Simulation summary

[transition-state theory on rev-vdW-DF2//r²SCAN+rVV10] amorphous SiO2 with a methylated surface, used as a model of SiOCH, having 2.8 Si-CH3 and 1.4 OH per square nanometer, reaction O-H* + Mo(PhEt)2 → O-Mo(PhEt)(PhEt·H)* (Mo(PhEt)2 = bis(ethylbenzene)molybdenum), 10 Pa gas pressure, 1.45 nm² cell (remark: this method missed its lab check on sticking probabilities; a lower path may exist; one patch of a glass that a learned potential made; the product can fall back, so it assumes a further step that takes 1 s; the saddle may be that of another motion; the slab may have a lower form): log10 of the net turnover frequency in s⁻¹ at 150 °C, neglecting competing reactions = -11.2, log10 of the net turnover frequency in s⁻¹ at 250 °C, neglecting competing reactions = -12.0, log10 of the net turnover frequency in s⁻¹ at 350 °C, neglecting competing reactions = -12.5, log10 of the net turnover frequency in s⁻¹ at 450 °C, neglecting competing reactions = -12.9